gaseous Fe(OAc)2, name: bis(acetato)iron; ωB97M-V without VV10//ωB97X-D3(BJ) (remark: not checked against measurements); isotropic static electronic polarizability: 12.3 Å^3
gaseous GaEtCl, name: chloro(ethyl)gallium; ωB97M-V without VV10//ωB97X-D3(BJ) (remark: not checked against measurements); isotropic static electronic polarizability: 11.3 Å^3
gaseous BH2(OH2), name: aquadihydridoboron; ωB97M-V without VV10//ωB97X-D3(BJ) (remark: not checked against measurements); isotropic static electronic polarizability: 5.61 Å^3
gaseous TaCl5(SMe2), name: pentachloro(dimethyl sulfide)tantalum; ωB97M-V without VV10//ωB97X-D3(BJ) (remark: not checked against measurements); isotropic static electronic polarizability: 24.4 Å^3
gaseous SnO(OH)2, name: dihydroxooxotin; ωB97M-V without VV10//ωB97X-D3(BJ) (remark: not checked against measurements); isotropic static electronic polarizability: 7.30 Å^3
gaseous MoF5, name: molybdenum pentafluoride; ωB97M-V without VV10//ωB97X-D3(BJ) (remark: not checked against measurements); isotropic static electronic polarizability: 6.38 Å^3
gaseous Mg(NHMe)2, name: bis(methylamido)magnesium; ωB97M-V without VV10//ωB97X-D3(BJ) (remark: not checked against measurements); isotropic static electronic polarizability: 10.4 Å^3
gaseous NiO(OH), name: hydroxooxonickel; ωB97M-V without VV10//ωB97X-D3(BJ) (remark: not checked against measurements); isotropic static electronic polarizability: 5.29 Å^3